Computed values

[MACE-MPA-0 (machine-learned potential)] trigonal YLuN₂ (P3̄m1), under 12 GPa pressure: atomic volume = 13.2 Å3/atom